Computed values

Ni$_{3}$Cu$_{4}$Zn (C2/m, no. 12) was studied in r2SCAN+rVV10, where its enthalpy of formation equals -0.02 eV atom⁻¹.